Calculated properties

AlP (F-43m) at a substitutional Ge doping level of 3.8×10²⁰ cm⁻³ (P-site dopant fraction x = 1.56%) (periodic array of neutral dopants, at the undoped r2SCAN lattice, site symmetry 3m, no spin-orbit coupling) was studied in TASK on r2SCAN geometries (remark: not checked against measurements; another form is close in energy, and other methods may prefer it; the valence band edge is ill-defined), where its calculated mean energy of the second-lowest minority-spin Ge p level in the gap (above the valence band edge) equals 0.80 eV, its calculated bottom of the second-lowest minority-spin Ge p level in the gap (above the valence band edge) equals 0.70 eV, its calculated top of the second-lowest minority-spin Ge p level in the gap (above the valence band edge) equals 0.94 eV, its filling of the second-lowest minority-spin Ge p level in the gap equals 0.0 % and its share on Ge of the second-lowest minority-spin Ge p level in the gap equals 40 %.